formula & system & functional & remark & closest bonding distance of adsorbate As to surface Ga [Å] & largest As-H bond length change upon adsorption [Å] \\
\hline
AsH$_3$/β-Ga$_2$O$_3$(010) adsorption system, bare surface & coverage 0.73 per nm², intact & r2SCAN+rVV10 & the surface is metastable, as it has a lower form; at best metastable, as a reacted form is lower in r2SCAN+rVV10 & 2.52 & -0.027 \\